| crystal | space group | method | remark | mixing energy relative to Hf2NbVN4 and Zr2NbVN4 in the Cm structure [meV/atom] |
|---|---|---|---|---|
| HfZrNbVN4 | #1 | HSE06 | doubtful: the cells may differ in a second way, such as a distortion that only some of them made, so their differences needn't come from the stated change | -5.171 |